Calculated properties

## monoclinic ZrO2 (P21/c), interstitial F next to interstitial H, charge -1, spin 1/2, about C1 symmetry, nucleus: Zr with 7 O at 2.08 to 2.27 Å, 3.24 Å from the atom with the most spin
r2SCAN on HSE06 geometries results
remark: hardly checked against measurements for such a metal; this charge is never the stable one; much of the isotropic part may be the PAW potential's error; the isotropic part is numerically unsure by about 3 MHz; the orbital term is left out, and may be large; the isotropic part lacks core polarization; in a test radical the isotropic part was over 25% off the all-electron value
⁹¹Zr isotropic hyperfine coupling constant: 23.9 MHz